Simulation summary

With mBJ, we obtain for K2O5Sn2 [No. 12] (remark: doubtful) a direction-averaged hole mass m_h (harmonic mean) of 6.707 m_0.